Computed values

1. FeCoPd2P2 (space group P-4m2), Sb substituting for P, 1 in 8: DFT-HSE06 electronic DOS in a window of about ±0.4 eV centered on the Fermi energy 0.338 states/eV per atom